{"formula": "Hf3Si3C4Ge2", "sg": "P3m1", "xc": "PET-OMat-S (machine-learned potential)", "remark": "doubtful: it includes the strain energy of another functional's geometry", "ΔEf [eV per atom]": 0.00}
{"formula": "NaRbNbSe2", "sg": "P3m1", "xc": "PET-OMat-S (machine-learned potential)", "ΔEf [eV per atom]": -0.61}
{"formula": "Ga2AlAs3", "sg": "Cm", "xc": "PBE", "ΔEf [eV per atom]": -0.39}
{"formula": "LuLa4Sc3Si4", "sg": "C2/m", "xc": "PET-OMAD-S (machine-learned potential)", "ΔEf [eV per atom]": -0.59}
{"formula": "h-BN", "sg": "P63/mmc", "case": "started as P63/mmc", "xc": "PET-MAD-S 1.6 (machine-learned potential)", "remark": "doubtful: it includes the strain energy of another functional's geometry", "ΔEf [eV per atom]": -1.40, "experimental value": "formation enthalpy = -254.4 kJ/mol, or -1.318 eV/atom (hexagonal, 298 K)"}
{"formula": "Zr2SSeTe2", "sg": "P3m1", "xc": "PBE+D3(BJ)", "ΔEf [eV per atom]": -1.19}
{"formula": "AgLiCuS2", "sg": "I-4m2", "xc": "RPBE", "remark": "doubtful: it includes the strain energy of another functional's geometry", "ΔEf [eV per atom]": -0.19}
{"formula": "ReMoSe4", "sg": "P2_1/m", "xc": "rev-vdW-DF2", "remark": "doubtful: it includes the strain energy of another functional's geometry", "ΔEf [eV per atom]": -0.42}
{"formula": "SbTaBr8", "sg": "P2/m", "xc": "PBE+D3(BJ)", "ΔEf [eV per atom]": -0.93}
{"formula": "InCuNiSn", "sg": "Pmm2", "xc": "PBE", "remark": "doubtful: it includes the strain energy of another functional's geometry", "ΔEf [eV per atom]": 0.04}
{"formula": "TiTaAl4", "sg": "Amm2", "xc": "PBEsol", "ΔEf [eV per atom]": -0.34}
{"formula": "FeS", "sg": "P6_3/mmc", "xc": "rev-vdW-DF2", "ΔEf [eV per atom]": -0.44, "experimental value": "FeS (phase not stated): formation enthalpy = -95.06 kJ/mol (298 K)"}
{"formula": "Cd2SnGeO6", "sg": "R3", "xc": "r2SCAN", "ΔEf [eV per atom]": -1.59}
{"formula": "ordered CdS0.6Se0.4", "sg": "R3m", "xc": "PBE", "ΔEf [eV per atom]": -0.62}
{"formula": "HfZrSnSe6", "sg": "P3m1", "xc": "PBE+D3(BJ)", "ΔEf [eV per atom]": -1.01}
{"formula": "InAlGa2P4", "sg": "Cm", "xc": "PBE", "ΔEf [eV per atom]": -0.40}
{"formula": "Zr2SSe2Te", "sg": "P3m1", "xc": "PBE+D3(BJ)", "ΔEf [eV per atom]": -1.17}
{"formula": "Pb2TiHfO6", "sg": "P4/mmm", "xc": "PBE", "ΔEf [eV per atom]": -2.35}
{"formula": "Pb2SrCaTi4O12", "sg": "I4/mmm", "xc": "PBE", "remark": "doubtful: it includes the strain energy of another functional's geometry", "ΔEf [eV per atom]": -2.66}
{"formula": "Co3PdSi4", "sg": "R3", "xc": "r2SCAN+rVV10", "ΔEf [eV per atom]": -0.40}
{"formula": "AlBN2", "sg": "P-62m", "xc": "r2SCAN", "remark": "doubtful: it includes the strain energy of another functional's geometry", "ΔEf [eV per atom]": -1.02}
{"formula": "Y4S5O", "sg": "Cm", "xc": "MACE-MPA-0+D3(BJ) (machine-learned potential)", "ΔEf [eV per atom]": -2.42}
{"formula": "HfNbV2O8", "sg": "C2/m", "case": "spins ferromagnetic", "xc": "PBEsol", "remark": "doubtful: it includes the strain energy of another functional's geometry", "ΔEf [eV per atom]": -2.69}
{"formula": "Pb2MgSeTe2", "sg": "P-3m1", "xc": "PBE", "ΔEf [eV per atom]": -0.59}